First-principles data

Calculations on ZnTe:Cu (N_Cu = 10^16.8 cm⁻³, T_growth = 600 °C, anion share = 0.98) with VASP (PBEsol with hybrid band edges) yield a base-10 logarithm of the hole concentration per cm³ of 16.65, a log₁₀ of the concentration of compensating charges in cm⁻³ of 12.21 and a supersaturation Δμ of -0.681 eV.
Calculations on As on Se's site in LiAlSe2 (space group Pna21) with r²SCAN, against HSE06's band edges yield a distance of the deepest charge transition level from the closer band edge of 1.78 eV, a donor level below the CBM of 3.27 eV and a dopant acceptor ionisation energy (Ea − Ev) of 1.78 eV.
With DFT-HSE06, we obtain for HgCrO4 (space group Cmcm) a theoretical minimum direct energy gap of 2.70 eV.
Calculations on trigonal Cs₃InV₂O₈ (space group P-3m1) with DFT-r2SCAN yield a volume of 18.3 Å3/atom.
Calculations on tetragonal ErMn₂Ge₂ (space group I4/mmm) with DFT-r2SCAN (remark: 4f moments left out) yield a total magnetic moment per atom of 0.00 Bohr magnetons per atom.
With r²SCAN+rVV10, we obtain for orthorhombic BaLaRh₂Si₂ (space group Pmma) a density of 6.71 g/cm³, a cohesive energy per atom of 5.17 eV per atom and an electronic DOS g(EF) of 0.729 per eV per atom.
Calculations on 4H-SiC, doped with 10^18.1 cm⁻³ Al and 10^19.8 cm⁻³ Ge, grown at 1525 °C with anion share 1 and 10^0 bar of hydrogen with VASP (PBEsol with hybrid band edges) (remark: hydrogen from H2 or its compound with the anion, whichever gives it the lower chemical potential) yield a base-10 logarithm of the hole concentration per cm³ of 16.04, a log₁₀ of the concentration of compensating charges in cm⁻³ of 14.05 and a supersaturation Δμ of -0.107 eV.
Calculations on an impurity atom of carbon in the Al₂₆Ga₁₈B₄N₄₈ lattice with HSE (32% exact exchange) yield an energy above the composition-weighted average of the unstrained binaries of 161 meV per cation.